Calculated properties

monoclinic Ga2Al3AsSb4 (No. 8), +2% uniaxial strain along [010], other dimensions held by mBJ => calculated lowest direct band-gap energy E_dir 1.048 eV
trigonal In5AlP5As (No. 156) by evGW0@PBEsol => calculated lowest direct band-gap energy E_dir 1.085 eV
rhombohedral Pt3NiS8 (No. 166), +2.4% biaxial strain in the (10-10) plane by HSE06+D3 => calculated lowest direct band-gap energy E_dir 1.153 eV, strain energy per atom 6.715 meV per atom, average in-plane stress (tensile positive) 2.362 GPa
monoclinic Ag2CdSiSe2Te2 (No. 5) by hybrid DFT (HSE06) => calculated lowest direct band-gap energy E_dir 1.288 eV